Computed values

With r²SCAN on HSE06 geometries, we obtain for the point defect Nb_Al in corundum (alumina) (charge -1, spin 3/2, about C3 symmetry, nucleus: Al with 6 O at 1.87 to 1.98 Å, 2.68 Å from the atom with the most spin) (remark: the isotropic part lacks core polarization) an isotropic ²⁷Al HFCC of -3.13 MHz and an axial part b of the aluminum-27 hyperfine interaction (A∥ = A_iso + 2b) of 1.03 MHz.